DFT results

With r2SCAN meta-GGA, we obtain for C15 Co2Yb an Yb 5d partial density of states at the Fermi level per eV per Yb atom of 0.24, an Yb 4f partial density of states at the Fermi level per eV per Yb atom of 0.97 and a Co 3d partial density of states at the Fermi level per eV per Co atom of 0.94.
Calculations on HfZr2Ru5B2 in P4/mbm with r2SCAN meta-GGA yield a Hf 5d partial density of states at the Fermi level per eV per Hf atom of 0.32, a Zr 4d partial density of states at the Fermi level per eV per Zr atom of 0.49, a Ru 4d partial density of states at the Fermi level per eV per Ru atom of 0.57 and a B 2p partial density of states at the Fermi level per eV per B atom of 0.19.
With r2SCAN+rVV10, we obtain for AsCdSbSn in Cc, #9 a Cd 4d partial density of states at the Fermi level per eV per Cd atom of 0.00, a Sn 5s partial density of states at the Fermi level per eV per Sn atom of 0.00, a Sn 5p partial density of states at the Fermi level per eV per Sn atom of 0.00, a Sb 5s partial density of states at the Fermi level per eV per Sb atom of 0.00, a Sb 5p partial density of states at the Fermi level per eV per Sb atom of 0.005 and an As 4s partial density of states at the Fermi level per eV per As atom of 0.00.
Calculations on B2Nb3S in P63/mmc, #194 with r2SCAN meta-GGA yield a Nb 4d partial density of states at the Fermi level per eV per Nb atom of 0.58, a B 2p partial density of states at the Fermi level per eV per B atom of 0.086 and a S 3p partial density of states at the Fermi level per eV per S atom of 0.092.
Calculations on Ba2Ag in Pnma with r2SCAN+rVV10 yield a Ba 5d partial density of states at the Fermi level per eV per Ba atom of 1.03 and an Ag 4d partial density of states at the Fermi level per eV per Ag atom of 0.026.
Calculations on Sc4NiGa in C2/c with r2SCAN meta-GGA yield a Sc 3d partial density of states at the Fermi level per eV per Sc atom of 0.94, a Ni 3d partial density of states at the Fermi level per eV per Ni atom of 0.30, a Ga 4s partial density of states at the Fermi level per eV per Ga atom of 0.028 and a Ga 4p partial density of states at the Fermi level per eV per Ga atom of 0.34.
With r2SCAN meta-GGA, we obtain for Cu2LaZr in P4/mmm, #123 a La 5d partial density of states at the Fermi level per eV per La atom of 1.19, a La 4f partial density of states at the Fermi level per eV per La atom of 0.12, a Zr 4d partial density of states at the Fermi level per eV per Zr atom of 1.23 and a Cu 3d partial density of states at the Fermi level per eV per Cu atom of 0.16.
Calculations on Fe7Ge6Ta4 in Im-3m, #229 with r2SCAN meta-GGA yield a Ta 5d partial density of states at the Fermi level per eV per Ta atom of 0.44, a Fe 3d partial density of states at the Fermi level per eV per Fe atom of 0.58, a Ge 4s partial density of states at the Fermi level per eV per Ge atom of 0.009 and a Ge 4p partial density of states at the Fermi level per eV per Ge atom of 0.12.
Calculations on TeTi2 in Cmcm, #63 with r2SCAN meta-GGA yield a Ti 3d partial density of states at the Fermi level per eV per Ti atom of 0.78, a Te 5s partial density of states at the Fermi level per eV per Te atom of 0.012 and a Te 5p partial density of states at the Fermi level per eV per Te atom of 0.053.
Calculations on AuLa2NiZn in P21/m, #11 with r2SCAN meta-GGA yield a La 5d partial density of states at the Fermi level per eV per La atom of 1.24, a La 4f partial density of states at the Fermi level per eV per La atom of 0.14, a Ni 3d partial density of states at the Fermi level per eV per Ni atom of 0.34, an Au 5d partial density of states at the Fermi level per eV per Au atom of 0.076 and a Zn 3d partial density of states at the Fermi level per eV per Zn atom of 0.008.
Calculations on Ba12P2Sb5 in C2/m, #12 with r2SCAN+rVV10 yield a Ba 5d partial density of states at the Fermi level per eV per Ba atom of 0.18, a Sb 5s partial density of states at the Fermi level per eV per Sb atom of 0.011, a Sb 5p partial density of states at the Fermi level per eV per Sb atom of 0.054 and a P 3p partial density of states at the Fermi level per eV per P atom of 0.026.
With r2SCAN+rVV10, we obtain for Bi3CuNd5 in P63/mcm, #193 a Nd 5d partial density of states at the Fermi level per eV per Nd atom of 1.33, a Cu 3d partial density of states at the Fermi level per eV per Cu atom of 0.077, a Bi 6s partial density of states at the Fermi level per eV per Bi atom of 0.011 and a Bi 6p partial density of states at the Fermi level per eV per Bi atom of 0.096.
With r2SCAN meta-GGA, we obtain for CaMnCuAs2 in I-4m2 a Ca 3d partial density of states at the Fermi level per eV per Ca atom of 0.12, a Mn 3d partial density of states at the Fermi level per eV per Mn atom of 0.13, a Cu 3d partial density of states at the Fermi level per eV per Cu atom of 0.084, an As 4s partial density of states at the Fermi level per eV per As atom of 0.014 and an As 4p partial density of states at the Fermi level per eV per As atom of 0.29.
With r2SCAN meta-GGA, we obtain for Al3CuGd2Si2Y in Amm2, #38 a Gd 5d partial density of states at the Fermi level per eV per Gd atom of 0.59, a Gd 4f partial density of states at the Fermi level per eV per Gd atom of 0.037, an Y 4d partial density of states at the Fermi level per eV per Y atom of 0.58, a Cu 3d partial density of states at the Fermi level per eV per Cu atom of 0.16, an Al 3p partial density of states at the Fermi level per eV per Al atom of 0.23 and a Si 3p partial density of states at the Fermi level per eV per Si atom of 0.28.
With r2SCAN meta-GGA, we obtain for AlB2-type BaGa2 in P6/mmm, #191 a Ba 5d partial density of states at the Fermi level per eV per Ba atom of 0.57, a Ga 4s partial density of states at the Fermi level per eV per Ga atom of 0.006 and a Ga 4p partial density of states at the Fermi level per eV per Ga atom of 0.58.
With r2SCAN meta-GGA, we obtain for Au2CsHg2Rb in P-3m1, #164 an Au 5d partial density of states at the Fermi level per eV per Au atom of 0.023 and a Hg 5d partial density of states at the Fermi level per eV per Hg atom of 0.005.
Calculations on BaGa2PdPt in I-4m2, #119 with r2SCAN meta-GGA yield a Ba 5d partial density of states at the Fermi level per eV per Ba atom of 0.39, a Pd 4d partial density of states at the Fermi level per eV per Pd atom of 0.25, a Pt 5d partial density of states at the Fermi level per eV per Pt atom of 0.35, a Ga 4s partial density of states at the Fermi level per eV per Ga atom of 0.060 and a Ga 4p partial density of states at the Fermi level per eV per Ga atom of 0.46.
Calculations on Au6CaMg in Pmm2, #25 with r2SCAN meta-GGA yield a Ca 3d partial density of states at the Fermi level per eV per Ca atom of 0.30 and an Au 5d partial density of states at the Fermi level per eV per Au atom of 0.061.
With r2SCAN meta-GGA, we obtain for PtRhZnZr in I-4m2, #119 a Zr 4d partial density of states at the Fermi level per eV per Zr atom of 0.47, a Rh 4d partial density of states at the Fermi level per eV per Rh atom of 0.21, a Pt 5d partial density of states at the Fermi level per eV per Pt atom of 0.10 and a Zn 3d partial density of states at the Fermi level per eV per Zn atom of 0.007.
Calculations on CuI6Ru in C2/m, #12 with r2SCAN+U+rVV10 yield a Cu 3d partial density of states at the Fermi level per eV per Cu atom of 0.42, a Ru 4d partial density of states at the Fermi level per eV per Ru atom of 1.63 and an I 5p partial density of states at the Fermi level per eV per I atom of 0.61.
Calculations on GeInSr in P63/mmc, #194 with r2SCAN meta-GGA yield a Sr 4d partial density of states at the Fermi level per eV per Sr atom of 0.31, an In 5s partial density of states at the Fermi level per eV per In atom of 0.060, an In 5p partial density of states at the Fermi level per eV per In atom of 0.21, a Ge 4s partial density of states at the Fermi level per eV per Ge atom of 0.013 and a Ge 4p partial density of states at the Fermi level per eV per Ge atom of 0.15.
With r2SCAN meta-GGA, we obtain for GaHfPt4Zn2 in P4/mmm, #123 a Hf 5d partial density of states at the Fermi level per eV per Hf atom of 0.43, a Pt 5d partial density of states at the Fermi level per eV per Pt atom of 0.16, a Zn 3d partial density of states at the Fermi level per eV per Zn atom of 0.005, a Ga 4s partial density of states at the Fermi level per eV per Ga atom of 0.053 and a Ga 4p partial density of states at the Fermi level per eV per Ga atom of 0.23.
With r2SCAN meta-GGA, we obtain for AlSc2Zn2 in P4/mbm, #127 a Sc 3d partial density of states at the Fermi level per eV per Sc atom of 1.04, a Zn 3d partial density of states at the Fermi level per eV per Zn atom of 0.017 and an Al 3p partial density of states at the Fermi level per eV per Al atom of 0.41.
With r2SCAN meta-GGA, we obtain for Co3NiY3 in Cmcm, #63 an Y 4d partial density of states at the Fermi level per eV per Y atom of 0.50, a Co 3d partial density of states at the Fermi level per eV per Co atom of 0.56 and a Ni 3d partial density of states at the Fermi level per eV per Ni atom of 0.87.